Calculated properties

When an O vacancy near the interface of the (001) face of monoclinic ZrO2 on amorphous SiO2 (0.5 Å into monoclinic ZrO2 from interface 2, site bonded to 1 Si + 2 Zr) is calculated with HISS (remark: one site in one model; a metastable level in HSE06; a nearby site is lower; a lower state of another sort isn't counted; the same calculation in HSE06 missed its lab check), the trap level E_t(+2/+1) above E_V of monoclinic ZrO2 is 5.37 eV.
We ran DD-PBE0 on H interstitial in 4:1:1 (In:Sn:Zn) amorphous In-Sn-Zn oxide (Fermi level at the conduction band edge, relative to ½H2) (remark: a learned potential made the glass; not checked against measurements) and found that its σ of the defect formation energy E^f over all sampled sites for q = +1 is 0.26 eV and its σ(E_form) over sites (q = -1, hydride only at q = -1) is 0.35 eV.
We ran r2SCAN on HSE06 geometries on Mn replacing Sn (MnSn) in rutile tin(IV) oxide (charge -1, spin 2, about C2h symmetry, nucleus: Sn with 6 O at 2.06 to 2.10 Å, 3.66 Å from the atom with the most spin, mean of 2 alike) (remark: the isotropic part lacks core polarization) and found that its isotropic component of the tin-119 hyperfine tensor is -26.1 MHz and its anisotropic ¹¹⁹Sn hyperfine coupling constant b (A∥ = a + 2b) is -0.80 MHz.
When Zn replacing Al neighboring Ge replacing Al (ZnAl–GeAl) in corundum (aluminum(III) oxide) (charge +1, spin 1/2, about C1 symmetry, nucleus: O with 3 Al at 1.85 to 1.95 Å and 1 Zn at 1.93 Å, 2.7 Å from the atom with the most spin) is calculated with PBEsol on HSE06 geometries, the isotropic part of the ¹⁷O hyperfine tensor is -14.2 MHz, the axial component of the ¹⁷O hyperfine tensor, (A∥ − A_iso)/2 is -21.5 MHz, the ¹⁷O quadrupolar coupling constant C_Q is -3.46 MHz and the Voronoi atomic spin population ρ is 0.131 electrons.